Crystal; Case; Theory; Remark; Result
Al(C2H5)3* + Ti(CH3)Cl3* -> Al(C2H5)3Cl* + Ti(CH3)Cl2* on γ-TiAl(110) with Al termination; -; harmonic transition-state theory on r2SCAN+rVV10//rev-vdW-DF2; "the same calculation in rev-vdW-DF2 missed its lab check on barriers; the saddle is only one stage's, and another may be higher; DFT didn't follow the whole path; the slab's lower magnetic state isn't used"; "log10 of the site-normalized forward rate constant in s⁻¹ at unit coverages, 200 °C 4.1; log10 of the site-normalized forward rate constant in s⁻¹ at unit coverages, 300 °C 6.0; log10 of the site-normalized forward rate constant in s⁻¹ at unit coverages, 400 °C 7.3"
the reaction MoO2(CH3)F* + H* → MoO2F* + CH4* on Mo(110); -; harmonic transition-state theory on RPBE//rev-vdW-DF2; "the saddle is only one stage's, and another may be higher; DFT didn't follow the whole path"; "log10 of the site-normalized forward rate constant in s⁻¹ at unit coverages, 200 °C 7.7; log10 of the site-normalized forward rate constant in s⁻¹ at unit coverages, 300 °C 8.8; log10 of the site-normalized forward rate constant in s⁻¹ at unit coverages, 400 °C 9.6; log10 kb (s⁻¹ per site, unit coverages) at 300 °C 3.0"
decomposition of surface-bound CH3Cl to surface-bound CH3 and chlorine adatom on Rh(111); -; harmonic transition-state theory on optB88-vdW//rev-vdW-DF2; the same calculation in rev-vdW-DF2 missed its lab check on barriers; "log10(k1/s⁻¹), forward step, T = 200 °C 5.1; log10(k1/s⁻¹), forward step, T = 300 °C 6.5; log10(k1/s⁻¹), forward step, T = 400 °C 7.5; log10 kb (s⁻¹ per site, unit coverages) at 300 °C -2.8; log₁₀ of the surface reaction probability per collision from the gas phase at 300 °C -3.4"
the reaction Al(CH3)ClI* → Al(CH3)I* + Cl* on Al-terminated Al3Ta(110); -; harmonic transition-state theory on optB88-vdW//rev-vdW-DF2; "the same calculation in rev-vdW-DF2 missed its lab check on barriers; no saddle was found on the path"; "log10(k1/s⁻¹), forward step, T = 200 °C 8.8; log10(k1/s⁻¹), forward step, T = 300 °C 9.7; log10(k1/s⁻¹), forward step, T = 400 °C 10.3; log₁₀ of the surface reaction probability per collision from the gas phase at 300 °C 0.0"
Ta(CH3)3* → Ta(CH3)2* + CH3* on Si-terminated TaSi2(10-12); -; harmonic transition-state theory on r2SCAN+rVV10//rev-vdW-DF2; "the same calculation in rev-vdW-DF2 missed its lab check on barriers; the surface itself rearranges"; "log10(k1/s⁻¹), forward step, T = 200 °C 8.1; log10(k1/s⁻¹), forward step, T = 300 °C 9.1; log10(k1/s⁻¹), forward step, T = 400 °C 9.8"
decomposition of surface-bound CNH2 to surface-bound CNH and hydrogen adatom on Ru(10-11); -; harmonic transition-state theory on r2SCAN+rVV10//rev-vdW-DF2; the same calculation in rev-vdW-DF2 missed its lab check on barriers; "log10(k1/s⁻¹), forward step, T = 200 °C 2.4; log10(k1/s⁻¹), forward step, T = 300 °C 4.4; log10(k1/s⁻¹), forward step, T = 400 °C 5.8; log10 kb (s⁻¹ per site, unit coverages) at 300 °C 0.6"
scission of surface-bound COH into surface-bound OH and a carbon adatom on the Al/Sc termination of Al3Sc(111); -; harmonic transition-state theory on optB88-vdW//rev-vdW-DF2; "the same calculation in rev-vdW-DF2 missed its lab check on barriers; no saddle, as the path falls straight to the products"; "log10(k1/s⁻¹), forward step, T = 200 °C 8.9; log10(k1/s⁻¹), forward step, T = 300 °C 9.7; log10(k1/s⁻¹), forward step, T = 400 °C 10.2"
the reaction SiFCH3* → CH3* + SiF* on Si-terminated tetragonal WSi2(112); -; harmonic transition-state theory on optB88-vdW//rev-vdW-DF2; the same calculation in rev-vdW-DF2 missed its lab check on barriers; "log10(k1/s⁻¹), forward step, T = 200 °C -1.4; log10(k1/s⁻¹), forward step, T = 300 °C 1.1; log10(k1/s⁻¹), forward step, T = 400 °C 2.8"
the reaction CH3C(C)(CH2)NH2* → CH3C(C)CH2* + NH2* on Mo/N-terminated β-Mo2N(001); -; harmonic transition-state theory on RPBE//rev-vdW-DF2; -; "log10(k1/s⁻¹), forward step, T = 200 °C 5.1; log10(k1/s⁻¹), forward step, T = 300 °C 6.8; log10(k1/s⁻¹), forward step, T = 400 °C 8.0; log10 kb (s⁻¹ per site, unit coverages) at 300 °C 1.8"
the reaction CH3NH* → CH3* + NH* on Si-terminated C54-TiSi2(111); -; harmonic transition-state theory on rev-vdW-DF2; this method missed its lab check on barriers; "log10(k1/s⁻¹), forward step, T = 200 °C -4.8; log10(k1/s⁻¹), forward step, T = 300 °C -1.5; log10(k1/s⁻¹), forward step, T = 400 °C 0.8"
Langmuir–Hinshelwood step Si2H6* + Cl* → SiH3SiH2* + HCl* on the Si-terminated (10-11) plane of hexagonal-phase MoSi2; -; harmonic transition-state theory on rev-vdW-DF2; this method missed its lab check on barriers; "log10 of the site-normalized forward rate constant in s⁻¹ at unit coverages, 200 °C -5.0; log10 of the site-normalized forward rate constant in s⁻¹ at unit coverages, 300 °C -2.0; log10 of the site-normalized forward rate constant in s⁻¹ at unit coverages, 400 °C 0.2"
reaction between surface-bound ZnCl and H that leaves Zn and HCl adsorbed on the (111) plane of copper; -; harmonic transition-state theory on RPBE//rev-vdW-DF2; -; "log10 of the site-normalized forward rate constant in s⁻¹ at unit coverages, 200 °C -4.1; log10 of the site-normalized forward rate constant in s⁻¹ at unit coverages, 300 °C -1.0; log10 of the site-normalized forward rate constant in s⁻¹ at unit coverages, 400 °C 1.2; log10 kb (s⁻¹ per site, unit coverages) at 300 °C 9.3"
the reaction Ir(CH2CHCH2)(CO)2* → Ir(CO)2* + CH2CHCH2* on Ir(211); -; harmonic transition-state theory on r2SCAN+rVV10//rev-vdW-DF2; the same calculation in rev-vdW-DF2 missed its lab check on barriers; "log10(k1/s⁻¹), forward step, T = 200 °C 9.7; log10(k1/s⁻¹), forward step, T = 300 °C 10.4; log10(k1/s⁻¹), forward step, T = 400 °C 10.8; log10 kb (s⁻¹ per site, unit coverages) at 300 °C 3.0"
surface reaction Al(C2H5)3Cl(ads) + RuCl3(ads) → Al(C2H5)2Cl(ads) + Ru(C2H5)Cl3(ads) on Al-terminated RuAl(100); -; harmonic transition-state theory on RPBE//rev-vdW-DF2; "a pose with a barely broken bond is lower; a bond is so stretched that an adsorbate may be little more than its pieces; close to its periodic image, so may depend on the cell's size; the barrier may be far too high, as the path may not begin at the reactant's lowest pose; only an estimate, as no saddle converged"; "log10 of the site-normalized forward rate constant in s⁻¹ at unit coverages, 200 °C -9.4; log10 of the site-normalized forward rate constant in s⁻¹ at unit coverages, 300 °C -6.0; log10 of the site-normalized forward rate constant in s⁻¹ at unit coverages, 400 °C -3.7"
the reaction HCl* + O* → OH* + Cl* on Si-terminated CoSi2(111); -; harmonic transition-state theory on rev-vdW-DF2; this method missed its lab check on barriers; "log10 of the site-normalized forward rate constant in s⁻¹ at unit coverages, 200 °C 12.5; log10 of the site-normalized forward rate constant in s⁻¹ at unit coverages, 300 °C 12.6; log10 of the site-normalized forward rate constant in s⁻¹ at unit coverages, 400 °C 12.7; log10 kb (s⁻¹ per site, unit coverages) at 300 °C 2.6"
loss of one Cl atom from adsorbed Al(CH2CHCH2)Cl to the Al/Ni-terminated NiAl(110) surface, leaving Al(CH2CHCH2)* and Cl*; -; harmonic transition-state theory on optB88-vdW//rev-vdW-DF2; the same calculation in rev-vdW-DF2 missed its lab check on barriers; "log10(k1/s⁻¹), forward step, T = 200 °C 5.3; log10(k1/s⁻¹), forward step, T = 300 °C 6.7; log10(k1/s⁻¹), forward step, T = 400 °C 7.6; log10 kb (s⁻¹ per site, unit coverages) at 300 °C 11.4"
CH3CH(ads) → CH3C(ads) + H(ads) on TiSi(210) (Si termination, b < c < a setting); -; harmonic transition-state theory on RPBE//rev-vdW-DF2; -; "log10(k1/s⁻¹), forward step, T = 200 °C 4.1; log10(k1/s⁻¹), forward step, T = 300 °C 5.7; log10(k1/s⁻¹), forward step, T = 400 °C 6.8; log10 kb (s⁻¹ per site, unit coverages) at 300 °C 8.9"
the reaction CH3N(CH)CH2* → CH3NCH2* + CH* on Al/Rh-terminated RhAl(110); -; harmonic transition-state theory on optB88-vdW//rev-vdW-DF2; the same calculation in rev-vdW-DF2 missed its lab check on barriers; "log10(k1/s⁻¹), forward step, T = 200 °C -0.5; log10(k1/s⁻¹), forward step, T = 300 °C 1.8; log10(k1/s⁻¹), forward step, T = 400 °C 3.4; log10 kb (s⁻¹ per site, unit coverages) at 300 °C 4.7"
loss of one H atom from adsorbed CH2N to the surface, forming HCN* and H*, on Si-terminated Mo3Si(110); -; harmonic transition-state theory on RPBE//rev-vdW-DF2; -; "log10(k1/s⁻¹), forward step, T = 200 °C 1.6; log10(k1/s⁻¹), forward step, T = 300 °C 3.7; log10(k1/s⁻¹), forward step, T = 400 °C 5.1; log10 kb (s⁻¹ per site, unit coverages) at 300 °C 10.1"
TiF* + H* → Ti* + HF* step on the Al-terminated (110) facet of Al3Ti; -; harmonic transition-state theory on optB88-vdW//rev-vdW-DF2; "the same calculation in rev-vdW-DF2 missed its lab check on barriers; a lower minimum lies just before the saddle"; "log10 of the site-normalized forward rate constant in s⁻¹ at unit coverages, 200 °C -13.6; log10 of the site-normalized forward rate constant in s⁻¹ at unit coverages, 300 °C -8.8; log10 of the site-normalized forward rate constant in s⁻¹ at unit coverages, 400 °C -5.5"
the reaction Ta(NH)I* → Ta(HI)N* on N-terminated ε-TaN(10-11); -; harmonic transition-state theory on RPBE//rev-vdW-DF2; only an estimate, as no saddle converged; "log10(k1/s⁻¹), forward step, T = 200 °C -13.5; log10(k1/s⁻¹), forward step, T = 300 °C -8.8; log10(k1/s⁻¹), forward step, T = 400 °C -5.5; log10 of the reverse rate coefficient in s⁻¹ at 300 °C 10.0"
loss of one F atom from adsorbed SiF2I2 to the surface, forming SiFI2* and F*, on Si-terminated NbSi2(10-12); -; harmonic transition-state theory on RPBE//rev-vdW-DF2; "a lower path, on which other bonds change too, may exist; DFT didn't follow the whole path; the reactant is unbound in this method, so this means little"; "log10(k1/s⁻¹), forward step, T = 200 °C 4.7; log10(k1/s⁻¹), forward step, T = 300 °C 6.0; log10(k1/s⁻¹), forward step, T = 400 °C 6.9"
loss of one H atom from adsorbed CHC to the Ni/Si-terminated NiSi(111) surface, leaving C2* and H*; -; harmonic transition-state theory on optB88-vdW//rev-vdW-DF2; "the same calculation in rev-vdW-DF2 missed its lab check on barriers; the surface itself rearranges"; "log10(k1/s⁻¹), forward step, T = 200 °C 4.1; log10(k1/s⁻¹), forward step, T = 300 °C 5.7; log10(k1/s⁻¹), forward step, T = 400 °C 6.9; log10 kb (s⁻¹ per site, unit coverages) at 300 °C 4.5"
reaction Al(CH2CHCH2)(N(CH3)2)* → Al(N(CH3)2)* + CH2CHCH2* on Al/Co-terminated CoAl(110); -; harmonic transition-state theory on rev-vdW-DF2; this method missed its lab check on barriers; "log10(k1/s⁻¹), forward step, T = 200 °C 11.8; log10(k1/s⁻¹), forward step, T = 300 °C 12.3; log10(k1/s⁻¹), forward step, T = 400 °C 12.6; log10 kb (s⁻¹ per site, unit coverages) at 300 °C 8.2"
the reaction Pt(acac)* → Pt* + acac* on Pt(111); acac: acetylacetonate; harmonic transition-state theory on rev-vdW-DF2; this method missed its lab check on barriers; "log10(k1/s⁻¹), forward step, T = 200 °C 4.2; log10(k1/s⁻¹), forward step, T = 300 °C 5.7; log10(k1/s⁻¹), forward step, T = 400 °C 6.7; log10 kb (s⁻¹ per site, unit coverages) at 300 °C 11.7"
N loss from CH2N* to give CH2* and N* on N/Ti-terminated TiN(100); -; harmonic transition-state theory on rev-vdW-DF2; "this method missed its lab check on barriers; a much lower path may exist"; "log10(k1/s⁻¹), forward step, T = 200 °C -16.3; log10(k1/s⁻¹), forward step, T = 300 °C -11.4; log10(k1/s⁻¹), forward step, T = 400 °C -7.9; log10 kb (s⁻¹ per site, unit coverages) at 300 °C 6.6"
dissociation of adsorbed cyclo[C(CH2CH3)(SiCl2)CHCHCHCH] into adsorbed EtCp and SiCl2 on the Si-terminated (111) surface of NiSi2; -; harmonic transition-state theory on rev-vdW-DF2; this method missed its lab check on barriers; "log10(k1/s⁻¹), forward step, T = 200 °C -0.5; log10(k1/s⁻¹), forward step, T = 300 °C 1.9; log10(k1/s⁻¹), forward step, T = 400 °C 3.7; log10 kb (s⁻¹ per site, unit coverages) at 300 °C 0.4"